{"formula": "Hf2NbTiN2", "sg": "Amm2", "xc": "PET-MAD-S 1.6 (machine-learned potential)", "remark": "without LO-TO splitting", "top zone-centre optical mode [cm⁻¹]": 597}
{"formula": "NaCl-type hafnium monocarbide", "case": "+0.5% strain applied along the [110] axis", "xc": "DFT-PBEsol", "density of states N(E) averaged over approximately E_F ± 0.2 eV [states/eV per atom]": 0.144, "direction-averaged Drude plasma frequency [eV]": 3.541, "mean ρ_0 × λ over crystal directions [10⁻¹⁶ Ω m²]": 26.88, "strain energy per atom [meV atom⁻¹]": 0.409, "uniaxial normal stress (compression negative) [GPa]": 2.182}
{"formula": "AlBN2", "sg": "Pmn21, #31", "case": "biaxial ε_∥ = -1%, (001) plane", "xc": "HSE06+BSE", "binding energy of the lowest zero-momentum exciton [eV]": 0.372, "n at 589 nm including e–h interaction": 2.190}
{"formula": "Y2In3Ga3N8", "sg": "P3m1, #156", "xc": "PET-OMAD-S (machine-learned potential)", "lowest optical phonon frequency at Γ (imaginary shown as negative) [cm⁻¹]": 29.84, "mean phonon thermal conductivity κ_ph at a temperature of 300 K [W m-1 K-1]": 20.82, "κ_lat ⊥ c at 300 K [W m-1 K-1]": 26.53, "lattice thermal conductivity κ_L along c at 300 K [W m-1 K-1]": 9.399, "mean phonon thermal conductivity κ_ph at 300 K, excluding phonon-isotope scattering [W m-1 K-1]": 21.17}